formula, space group, case, theory, remark, result
"In-Ga-Zn oxide (amorphous, 2:1:2 metal atomic ratio)", -, "Ga atom (with a share of the trapped electrons; neighbours O at 1.86, 1.90 and 1.92 Å; nearest metal In at 2.59 Å; 2.45 Å from the defect) at interstitial H (charge -1; as a hydroxyl; nearest metals Zn at 2.3 Å, Ga at 2.5 Å, Ga at 2.5 Å, Zn at 2.6 Å and Zn at 2.8 Å)", r²SCAN ΔSCF, "not checked against measurements; a learned potential made the glass; metals trap two of the electrons, and in HSE06 such forms are almost never as stable as charge +1; without the cell's charged background, about 0.2 eV higher per unit of positive charge", core-level Ga 2p binding-energy shift (relative to its element's mean in the defect-free film) -0.21 eV
low-density non-crystalline InGaZnO4 (mass density 5.53 g/cm³), -, "Ga atom (neighbours O at 1.81, 1.83, 1.84 and 1.86 Å; nearest metal Zn at 3.03 Å), quenched structure 1, no defects", LAK ΔSCF on r²SCAN geometries, not checked against measurements; a learned potential made the glass, core-level Ga 2p binding-energy shift (relative to its element's mean in the defect-free film) -0.71 eV
"In-Ga-Zn oxide (amorphous, 1:3:6 metal atomic ratio)", -, "Ga atom (neighbours O at 1.85, 1.86 and 1.91 Å; H at 1.54 Å; nearest metal Zn at 3.01 Å; 1.54 Å from the defect) at an O vacancy holding one H (charge -1; as H on metal; the missing O was bonded to 1 In, 1 Ga and 1 Zn; nearest metals Ga at 2.1 Å, Zn at 2.3 Å, Zn at 3.1 Å, In at 3.4 Å and Zn at 3.5 Å)", HSE06 ΔSCF on r²SCAN geometries, "not checked against measurements; a learned potential made the glass; it may ionize in a larger cell; metals trap two of the electrons, and in HSE06 such forms are almost never as stable as charge +1; without the cell's charged background, about 0.2 eV higher per unit of positive charge", core-level Ga 2p binding-energy shift (relative to its element's mean in the defect-free film) -0.07 eV
a-HfO2-coated a-InGa3Zn2O8, -, Ga atom (bonded to 3 O at 1.82 to 1.87 Å and 1 N at 1.97 Å; bonded to the added N; 6.7 Å into the amorphous InGa3Zn2O8 from the interface) at an O vacancy with added N (charge +1; 6.7 Å into the amorphous InGa3Zn2O8 from the interface) in a stack, HSE06 ΔSCF, atoms' shifts narrowly missed their lab check; one small model of the interface; includes a wider rearrangement of the stack, core-level Ga 2p binding-energy shift (relative to the mean line inside the amorphous InGa3Zn2O8 without the defect) 0.14 eV
a-Al2O3-coated a-In3GaZn2O8, -, Ga atom (bonded to 4 O at 1.81 to 1.90 Å; 2.5 Å from the defect's centre; 3.3 Å into the amorphous In3GaZn2O8 from the interface) at an O vacancy (charge +2; 2.8 Å into the amorphous In3GaZn2O8 from the interface) in a stack, r²SCAN ΔSCF on HSE06 geometries, atoms' shifts narrowly missed their lab check; one small model of the interface; includes a wider rearrangement of the stack; atoms move off their sites, core-level Ga 2p binding-energy shift (relative to the same atom without the defect) -0.09 eV
β-Ga2O3, C2/m, "interstitial O, charge -2, atom: Ga with 5 O at 1.84 to 2.05 Å, 2.1 Å from the defect", PBEsol ΔSCF on r²SCAN geometries, "such values missed their lab check, which had only other elements", core-level Ga 2p binding-energy shift (relative to the same site in the perfect crystal) -1.04 eV; core-level Ga 2p binding-energy shift (relative to the mean over Ga's sites in the perfect crystal) -0.97 eV
"In-Ga-Zn oxide (amorphous, 1:3:2 metal atomic ratio)", -, "Ga atom (neighbours O at 1.80, 1.82, 1.83 and 1.84 Å; nearest metal Ga at 3.04 Å), quenched structure 1, no defects", HSE06 ΔSCF on r²SCAN geometries, not checked against measurements; a learned potential made the glass, core-level Ga 2p binding-energy shift (relative to its element's mean in the defect-free film) -0.19 eV
amorphous In-Ga-Zn oxide (In:Ga:Zn = 1:1:4), -, "Ga atom (neighbours O at 1.81, 1.85, 1.88 and 1.96 Å; nearest metal Zn at 2.95 Å), defect-free, quenched sample 4", r²SCAN ΔSCF, not checked against measurements; a learned potential made the glass, core-level Ga 2p binding-energy shift (relative to its element's mean in the defect-free film) 0.45 eV
"In-Ga-Zn oxide (amorphous, 1:2:1 metal atomic ratio)", -, metal with a share of the trapped electrons at an O vacancy (charge 0), HSE06 ΔSCF on r²SCAN geometries, not checked against measurements; a learned potential made the glass; some sites include a lasting rearrangement of the glass, "core-level Ga 2p binding-energy shift (relative to its element's mean in the defect-free film, mean over 19 sites where that is Ga) -0.35 eV; core-level Ga 2p binding-energy shift (relative to its element's mean in the defect-free film, lowest of 19 sites where that is Ga) -0.83 eV; core-level Ga 2p binding-energy shift (relative to its element's mean in the defect-free film, highest of 19 sites where that is Ga) 0.08 eV; scatter (1σ) of the core-level Ga 2p binding-energy shift (over 19 sites where that is Ga) 0.27 eV; core-level In 3d binding-energy shift (relative to its element's mean in the defect-free film, mean over 11 sites where that is In) -0.49 eV; core-level In 3d binding-energy shift (relative to its element's mean in the defect-free film, lowest of 11 sites where that is In) -1.02 eV"
gallium(III) nitride, -, "H_i-V_N complex, charge 0, atom: Ga with 3 N at 1.97 to 2.06 Å and 1 Ga at 2.70 Å, 1.8 Å from the defect", PBEsol ΔSCF on r²SCAN geometries, "such values missed their lab check, which had only other elements", core-level Ga 2p binding-energy shift (relative to the perfect crystal) -0.36 eV
amorphous Al2O3 on amorphous InGaZn4O7, -, Ga atom (bonded to 5 O at 1.84 to 2.01 Å; 4.6 Å into the amorphous InGaZn4O7 from the interface) in a stack, HSE06 ΔSCF, atoms' shifts narrowly missed their lab check; one small model of the interface, core-level Ga 2p binding-energy shift (relative to the mean line inside the amorphous InGaZn4O7) -0.11 eV
"In-Ga-Zn oxide (amorphous, 2:1:1 metal atomic ratio)", -, "Ga atom (with a share of the trapped electrons; neighbours O at 1.88, 1.92 and 1.98 Å; nearest metal In at 2.69 Å; 1.51 Å from the defect) at an O vacancy (charge 0; the missing O was bonded to 1 In, 1 Ga and 1 Zn; nearest metals Ga at 1.5 Å, In at 1.9 Å, Zn at 2.5 Å, Ga at 3.4 Å and Zn at 3.5 Å)", LAK ΔSCF on r²SCAN geometries, not checked against measurements; a learned potential made the glass, core-level Ga 2p binding-energy shift (relative to its element's mean in the defect-free film) -0.43 eV
amorphous Ga-Zn oxide (Ga:Zn = 2:1), -, "Ga atom (with a share of the trapped electrons; neighbours O at 1.84, 1.89 and 2.01 Å; nearest metal Ga at 2.42 Å; 2.49 Å from the defect) at an O vacancy holding one H (charge -1; as H on metal; the missing O was bonded to 3 Ga; nearest metals Ga at 1.8 Å, Ga at 2.4 Å, Ga at 2.5 Å, Ga at 2.6 Å and Zn at 3.0 Å)", LAK ΔSCF on r²SCAN geometries, "not checked against measurements; a learned potential made the glass; metals trap two of the electrons, and in HSE06 such forms are almost never as stable as charge +1; without the cell's charged background, about 0.2 eV higher per unit of positive charge", core-level Ga 2p binding-energy shift (relative to its element's mean in the defect-free film) -0.54 eV
amorphous indium-gallium oxide (1:1 In:Ga), -, "Ga atom (neighbours O at 1.82, 1.85, 1.86 and 1.90 Å; nearest metal In at 3.00 Å), quenched structure 4, no defects", LAK ΔSCF on r²SCAN geometries, not checked against measurements; a learned potential made the glass, core-level Ga 2p binding-energy shift (relative to its element's mean in the defect-free film) 0.30 eV
a-Al2O3-coated a-InGa3Zn2O8, -, Ga atom (bonded to 4 O at 1.83 to 1.90 Å; 5.6 Å into the amorphous InGa3Zn2O8 from the interface) in a stack, PBEsol ΔSCF on HSE06 geometries, atoms' shifts narrowly missed their lab check; one small model of the interface, core-level Ga 2p binding-energy shift (relative to the mean line inside the amorphous InGa3Zn2O8) 0.20 eV; initial-state part of the Ga 2p shift (relative to the mean line inside the amorphous InGa3Zn2O8) 0.22 eV; final-state (screening) part of the Ga 2p shift (relative to the mean line inside the amorphous InGa3Zn2O8) -0.02 eV
amorphous indium-gallium oxide (2:1 In:Ga), -, "Ga atom (neighbours O at 1.82, 1.83, 1.86 and 1.90 Å; nearest metal Ga at 3.12 Å), quenched structure 1, no defects", LAK ΔSCF on r²SCAN geometries, not checked against measurements; a learned potential made the glass, core-level Ga 2p binding-energy shift (relative to its element's mean in the defect-free film) 0.23 eV